r2SCAN+rVV10 gives Fm3̄m BaSe (100) deposited on P4mm BaTiO₃ (100) an ideal work of separation of 0.665 J m⁻², a shortest interatomic distance across the interface of 2.69 Å and an interface dipole of -0.566 eV.
r2SCAN meta-GGA predicts that Nb₂CoB₂ (P4/mbm) has a largest site-resolved magnetic moment of 1.70 μB, a magnetization of 0.42 T, an absolute spin polarisation at the Fermi level of 6 % and an energy by which FM order is favored over the best competing order of 18 meV per magnetic atom.
r2SCAN meta-GGA predicts that a TiSi₂/InAs (100) Schottky contact has a specific interface energy γ_i of 1.09 J m⁻².
r2SCAN meta-GGA gives MnTi3N4 (Pm-3m) a mass density of 5.60 g/cm³, a signed distance to the hull of all other phases (positive above) of 5 meV per atom, a cohesive energy (E_coh) of 6.16 eV atom⁻¹ and a DOS at E_F of 0.38 per eV per atom.
r2SCAN+rVV10 with HSE06 band edges gives P6/mmm LaCu2(10-10) on P42/mnm ZnSb2O6(101) (remark: this method failed a lab check: a barrier's change between two metals on one substrate) an n-type Schottky barrier of -0.813 eV and a p-type Schottky barrier of 3.63 eV.
r2SCAN meta-GGA gives the GaN/amorphous Ta₀.₇La₀.₃O₂.₂ interface (remark: a learned potential made the glass) an insulator density of 7.26 g/cm³ and a high-frequency dielectric constant of the insulator of 4.11.
r2SCAN meta-GGA predicts that ZrCoNi₂Be₂ (Cmmm) has a magnetic moment per atom of 0.0 μB per atom.
r2SCAN+rVV10 gives Ti₃Si₂ (P4/mbm) (partner: Cu(111), face: (0 0 1)) an adhesion energy per unit area on Cu(111) calculated with r2SCAN+rVV10 of 3.61 J m⁻².
r2SCAN+rVV10 with HSE06 band edges predicts that the F4̄3m ZnS (110)/I4₁/a BaWO₄ (001) interface has a valence-band edge of ZnS above that of BaWO₄ of 2.48 eV and a conduction-band edge of ZnS above that of BaWO₄ of -0.334 eV.
r2SCAN+rVV10 with HSE06 band edges predicts that the P3̄m1 MgO₂H₂ (0001)/P3₂21 SiO₂ (101̄0) interface has a valence-band edge of MgO₂H₂ above that of SiO₂ of -0.105 eV and a conduction-band edge of MgO₂H₂ above that of SiO₂ of -1.43 eV.
r2SCAN+rVV10 predicts that P3̄m1 MgCl₂ (0001) deposited on P6̄m2 InSe (0001) has an ideal work of separation of 0.178 J m⁻², a shortest interatomic distance across the interface of 3.59 Å and an interface dipole of -0.0561 eV.
r2SCAN+rVV10 gives C2/m Ni₃Sn₄ (001) deposited on Fm3̄m MgO (100), lattice match 2 (remark: this method failed a lab check: work of separation) an ideal work of separation of 0.525 J m⁻².